TiCo2PtSi4 (Pm), -1% uniaxial strain along [100] | PBE | d$_{max}$ from Pt to its first coordination shell 2.902 Å | average Poisson strain 0.530 %
ordered PtGe$_{0.5}$Si$_{0.5}$ (Pmc2$_{1}$) | r2SCAN | d$_{max}$ from Pt to its first coordination shell 2.970 Å
Pt$_{2}$SnTiS$_{8}$ (C2/m), (001) biaxial strain, ε = +1.2% | PBE | d$_{max}$ from Pt to its first coordination shell 2.426 Å | strain component in the direction normal to (001) -0.589 %
Ni$_{3}$PtGeSi$_{3}$ (Pm), -1.2% strain applied along the [010] axis | PBEsol | d$_{max}$ from Pt to its first coordination shell 2.814 Å | average Poisson strain 0.495 %
NiPtGeSi (Pmc2$_{1}$), +3% strain applied along the [001] axis | PBEsol | d$_{max}$ from Pt to its first coordination shell 2.932 Å | average Poisson strain -1.056 %
ordered PtS$_{0.25}$SeTe$_{0.75}$ (Cm), (001) biaxial strain, ε = +1.2% | r2SCAN+D3(BJ) | d$_{max}$ from Pt to its first coordination shell 2.678 Å | strain component in the direction normal to (001) -0.336 %
ordered PtGe$_{0.25}$Si$_{0.75}$ (Pm), -0.5% strain applied along the [010] axis | PBE | d$_{max}$ from Pt to its first coordination shell 3.044 Å | average Poisson strain 0.195 %
PtHfSe$_{4}$ (P2/m), (100) biaxial strain, ε = -1.2% | PBE+D3(BJ) | d$_{max}$ from Pt to its first coordination shell 2.583 Å | strain component in the direction normal to (100) 1.052 %
ordered PtNiGe$_{0.5}$Si$_{1.5}$ (Pm), -2% strain applied along the [100] axis | PBEsol | d$_{max}$ from Pt to its first coordination shell 2.871 Å | average Poisson strain 0.704 %
PtNi3Ge4 (Pm), +1% biaxial strain in the (100) plane | PBE | d$_{max}$ from Pt to its first coordination shell 2.960 Å | strain component in the direction normal to (100) -1.018 %
ZrPt2NiGe4 (Pm), -1% uniaxial strain along [010] | PBEsol | d$_{max}$ from Pt to its first coordination shell 3.070 Å | average Poisson strain 0.373 %
Pt$_{6}$Mo$_{2}$W (C2/m), -1.6% strain applied along the [001] axis | PBEsol | d$_{max}$ from Pt to its first coordination shell 2.802 Å | average Poisson strain 0.422 %